First-principles data

formula  space group  functional  permittivity at 633 nm (ε1)  permittivity at 633 nm (ε2)
CaY2  I4/mmm  DFT-r2SCAN  -6.5  15
Y2Cu6Ga  P-3m1  DFT-r2SCAN  -14  14